r2SCAN+rVV10 predicts that the etch step (*O)3SiBr + HF(g) + H2O(g) → (*O)3SiF + HBr(g) + H2O(g) (HF replacing Br, with H2O as the proton's relay) on α-cristobalite SiO2(101) with 4.9 single silanols per nm² (1.63 nm² cell) (remark: this method missed its lab check on barriers; a higher saddle may lie on the way; a lower path may exist; the saddle covers only part of the step) has a barrier height ΔE‡ above the adsorbed pre-reaction complex of 1.26 eV, a saddle-point energy relative to the separated-reactant asymptote of -0.14 eV and an Ea,rev (from an intermediate) of 1.40 eV.
ωB97M-V//r2SCAN+rVV10 with a CCSD(T) cluster correction predicts that the etch step (*Si)GeH2Cl + HF(g) + H2O(g) → *SiH + GeH2ClF(g) + H2O(g) (HF breaking the last Ge-Si back bond, with H2O as the proton's relay) on (111) surface of silicon with one H atop every top-layer Si atom (A = 1.15 nm² per surface cell) (remark: r2SCAN+rVV10 missed its lab check on barriers) has a barrier height measured from the adsorbed state of 2.13 eV, a saddle-point energy relative to the separated reactants of 1.42 eV and a reverse activation barrier relative to the adsorbed products of 1.91 eV.
HSE06-D3(BJ)//r2SCAN+rVV10 predicts that the reaction H* + H* → H2(g) (recombinative desorption) at two neighbouring atoms of a step's edge (Ge-H and Ge-H) on H-covered Si(001)-2×1 with unrebonded SB steps (4.73 nm² cell) (remark: r2SCAN+rVV10 missed its lab check on barriers; a spin crossing wasn't calculated; a state with two lone dangling bonds may have a lower, spin-polarized form) has an activation energy barrier (Ea) of 1.92 eV and an Ea,rev (from adsorbed products) of 0.06 eV.
HSE06-D3(BJ)//r2SCAN+rVV10 with a ωB97M-V cluster correction gives the reaction Al(CH3)3(g) → Al(CH3)2* + CH3* (dissociative adsorption) at two bonded surface atoms (bare Ge and bare Ge) on Ge(110) with H termination away from the reaction site (lateral cell area of 1.36 nm²) (remark: r2SCAN+rVV10 missed its lab check on barriers; the saddle may be that of another motion) a ΔE‡ (from the adsorbed state) of 0.05 eV, a ΔETS with reactants at infinite separation as reference of -0.72 eV, a ΔE‡_rev of 1.29 eV and an energetic span of the reaction path (largest rise from any state to a later one) of 0.05 eV.